LDA gives orthorhombic Y3AuZn2AlGa2 (Amm2) (remark: doubtful: it includes the strain energy of another functional's geometry) an energy of mixing from Y3AuZn2Al3 and Y3AuZn2Ga3 in the P-62m structure of -3.372 meV/atom.